DFT results

PdSb4O6 [Fd-3m, No. 227] by r2SCAN+rVV10 => modulus of rigidity 32 GPa, elastic modulus 85 GPa
AlSbO4 [Cmmm, No. 65] by DFT (r2SCAN) => modulus of rigidity 135 GPa, elastic modulus 337 GPa
Mn15WO32 [Fmmm] by r2SCAN+U => modulus of rigidity 117 GPa, elastic modulus 301 GPa
Ba2GeAs2P2 [I212121] by DFT (r2SCAN) => modulus of rigidity 25 GPa, elastic modulus 62 GPa
Cs6Cu2Si2Te7Se [Cm, No. 8] by DFT (r2SCAN) => modulus of rigidity 7 GPa, elastic modulus 17 GPa
LaBiO2Se [Cmcm, No. 63] by DFT (r2SCAN) => modulus of rigidity 38 GPa, elastic modulus 99 GPa
MoFeSi [F-43m, No. 216] by r2SCAN+rVV10 => modulus of rigidity 126 GPa, elastic modulus 321 GPa
Mg3GaN [Pm-3m, No. 221] by DFT (PBEsol) => modulus of rigidity 55 GPa, elastic modulus 133 GPa
Cd2Te3I2Br2 [P-3m1] by r2SCAN+rVV10 => modulus of rigidity 11 GPa, elastic modulus 27 GPa
KNaCuAsSe4 [I-4, No. 82] by r2SCAN+rVV10 => modulus of rigidity 13 GPa, elastic modulus 33 GPa
Cs2CdGeI6 [Fm-3m] by DFT (r2SCAN) => modulus of rigidity 11 GPa, elastic modulus 28 GPa
Tl3ReO6 [P-1, No. 2] by DFT (r2SCAN) => modulus of rigidity 8 GPa, elastic modulus 21 GPa
CoNi7Si8 [P-1] by DFT (r2SCAN) => modulus of rigidity 93 GPa, elastic modulus 238 GPa
Cs2Te2S [Pnma, No. 62] by r2SCAN+rVV10 => modulus of rigidity 8 GPa, elastic modulus 21 GPa
DyAl2C2 [P-3m1, No. 164] by DFT (r2SCAN) => modulus of rigidity 132 GPa, elastic modulus 311 GPa
AgVTeO6 [Cc, No. 9] by r2SCAN+U => modulus of rigidity 63 GPa, elastic modulus 160 GPa
Sr2PbTiO6 [P2_1/c, No. 14] by DFT (r2SCAN) => modulus of rigidity 77 GPa, elastic modulus 198 GPa
V2O5 [P2_1/m, No. 11] by r2SCAN+U+rVV10 => modulus of rigidity 29 GPa, elastic modulus 75 GPa
MgCd3Ge2Te3Se3 [R3m] by r2SCAN+rVV10 => modulus of rigidity 17 GPa, elastic modulus 46 GPa
LaSiO [R-3m, No. 166] by DFT-LDA => modulus of rigidity 56 GPa, elastic modulus 141 GPa
L12 Cu3Al [Pm-3m] by DFT (r2SCAN) => modulus of rigidity 45 GPa
ordered In0.5Ga0.5S [Pmn2_1, No. 31] by r2SCAN+rVV10 => modulus of rigidity 26 GPa, elastic modulus 63 GPa
CuBe4 [I-4, No. 82] by DFT (r2SCAN) => modulus of rigidity 154 GPa, elastic modulus 336 GPa
PdPo7O16 [P1, No. 1] by DFT (r2SCAN) => modulus of rigidity 46 GPa, elastic modulus 120 GPa
Cs2AgIn3Te6 [C2/c, No. 15] by r2SCAN+rVV10 => modulus of rigidity 7 GPa, elastic modulus 20 GPa
Nd3N2S [P-3m1, No. 164] by DFT (r2SCAN) => modulus of rigidity 78 GPa, elastic modulus 193 GPa
La3Mg2N4 [R-3m, No. 166] by r2SCAN+rVV10 => modulus of rigidity 72 GPa, elastic modulus 181 GPa
NiSn3 [P6_3/m, No. 176] by DFT (r2SCAN) => modulus of rigidity 34 GPa, elastic modulus 87 GPa
MgVO2 [P4mm, No. 99] by r2SCAN+U => modulus of rigidity 113 GPa, elastic modulus 279 GPa
CrRhMoO6 [P4_2nm, No. 102] by r2SCAN+U => modulus of rigidity 93 GPa, elastic modulus 246 GPa
LiAlSiS4 [C222_1, No. 20] by r2SCAN+rVV10 => modulus of rigidity 18 GPa, elastic modulus 47 GPa
ordered Sr0.5Ca0.5O [P4/mmm, No. 123] by DFT (r2SCAN) => modulus of rigidity 68 GPa, elastic modulus 168 GPa